wurtzite BeO, F-F pair (F(O)–F(O)), charge 0, atom: F with 3 Be at 1.53 to 1.85 Å, part of the defect
functional: PBEsol ΔSCF on r2SCAN geometries
remark: such values missed their lab check, which had only other elements
F 1s binding energy minus that of fluorine substituting for oxygen in charge state +1: -2.28 eV

zinc-blende BN, Mg-H pair (Mg(B)–Hᵢ), charge +1, spin 1/2, about Cs symmetry, nucleus: N with 4 B at 1.55 to 1.57 Å, 2.36 Å from the atom with the most spin
functional: r2SCAN on HSE06 geometries
remark: probably depends on the cell's size; in a test radical the isotropic part was over 25% off the all-electron value
isotropic ¹⁴N hfcc: 4.20 MHz
dipolar hyperfine coupling T of ¹⁴N (A∥ = A_iso + 2T): 3.02 MHz

the reaction SiH3SiH2* → SiH3* + SiH2* on Ni-terminated δ-Ni2Si(100) (axes b < a < c) precovered with 13.4 Si per nm², 1.05 nm² cell
functional: harmonic transition-state theory on optB88-vdW//rev-vdW-DF2
remark: the same calculation in rev-vdW-DF2 missed its lab check on clean surfaces' barriers; the surface itself rearranges
log10 of the forward rate constant in s⁻¹ at 200 °C: -3.6
log10 of the forward rate constant in s⁻¹ at 300 °C: -0.8
log10 of the forward rate constant in s⁻¹ at 400 °C: 1.2
log10 of the reverse rate constant in s⁻¹ at 300 °C, per site at unit coverages: -2.9

Al8SbAs7 [F-43m], interstitial Ag, an ordered alloy
functional: HSE
remark: a lower state may be missing; this method missed its lab check
max. stable charge state q: 1 e
minimum stable charge q_min: 0.00 e